| Formula | Space group | System | Method | Remark | Result |
|---|---|---|---|---|---|
| sphalerite ZnSe | - | H substitutional on Se (HSe) | HSE06 | this method missed its lab check | highest thermodynamically stable charge state 1 e; lowest value of q among the stable charge states -1 e |
| anosovite-type Ta₃N₅ | - | Mo substitutional on Ta (MoTa), 8f Wyckoff site, 6 N neighbours, mean distance 2.09 Å | DD-RSH-CAM | - | highest thermodynamically stable charge state 1 e; lowest value of q among the stable charge states -1 e |
| ordered Hf₀.₅Zr₀.₅O₂ | P1̄, triclinic | C substitutional on Hf (CHf), ordered alloy | r2SCAN with HSE06 band edges | a further charge may be stable | highest thermodynamically stable charge state 0.00 e; lowest value of q among the stable charge states -2 e |
| wurtzite ZnO | P63mc | Bi on Zn's site | r2SCAN with HSE06 band edges | a further charge may be stable | highest thermodynamically stable charge state 1 e; lowest value of q among the stable charge states 0.00 e |
| ordered Ga₀.₁₂₅Al₀.₈₇₅N | Cm, monoclinic | Zn substitutional on Al (ZnAl), alloy with ordered site occupancy, 2a crystallographic site with 4 adjacent nitrogen atoms, 1.90 Å away on average | HSE06 | a further charge may be stable; not checked against measurements | highest thermodynamically stable charge state 0.00 e; lowest value of q among the stable charge states -1 e |
| rutile GeO₂ | P4₂/mnm, tetragonal | P substitutional on Ge (PGe) | r2SCAN with HSE06 band edges | a further charge may be stable; this method missed its lab check | highest thermodynamically stable charge state 1 e; lowest value of q among the stable charge states 0.00 e |
| alpha-Ge | - | substitutional Mg dopant (MgGe) | DD-RSH-CAM | a further charge may be stable; this method missed its lab check | highest thermodynamically stable charge state 0.00 e |
| InAl7N8 | Cm | Bi on Al's site, an ordered alloy, on the 2a site with 4 N neighbours at a mean 1.91 Å | r2SCAN with HSE06 band edges | - | highest thermodynamically stable charge state 2 e |
| cubic BAs | F4̄3m, cubic | Mo in an interstitial position (Moᵢ) | HSE06 | a lower state may be missing; this method missed its lab check | highest thermodynamically stable charge state 1 e; lowest value of q among the stable charge states 0.00 e |
| YAl3N4 | Cm | Mn on Y's site, an ordered alloy | r2SCAN with HSE06 band edges | a further charge may be stable; this method missed its lab check | highest thermodynamically stable charge state 2 e; lowest value of q among the stable charge states -1 e |
| zinc-blende GaP | F-43m | Cr on Ga's site | r2SCAN with HSE06 band edges | this method missed its lab check | highest thermodynamically stable charge state 1 e |
| B4C | Cm | interstitial Al | r2SCAN with HSE06 band edges | a lower state may be missing; a further charge may be stable | highest thermodynamically stable charge state 3 e; lowest value of q among the stable charge states -2 e |
| MgO | Fm3̄m, cubic | N substitutional on O (NO) | r2SCAN with HSE06 band edges | the carriers may be the host's own; a charge may not be stable; this method missed its lab check | highest thermodynamically stable charge state 2 e |
| zircon-type HfSiO₄ | - | Sb substitutional on Hf (SbHf) | r2SCAN with HSE06 band edges | this method missed its lab check | highest thermodynamically stable charge state 1 e; lowest value of q among the stable charge states -1 e |
| ordered PbZr₀.₅Ti₀.₅O₃ | R3m, rhombohedral | Sn substitutional on Ti (SnTi) | r2SCAN with HSE06 band edges | - | highest thermodynamically stable charge state 1 e; lowest value of q among the stable charge states 0.00 e |
| t-HfO₂ | - | Bi substitutional on Hf (BiHf) | DD-RSH-CAM | this method missed its lab check | highest thermodynamically stable charge state 1 e; lowest value of q among the stable charge states -1 e |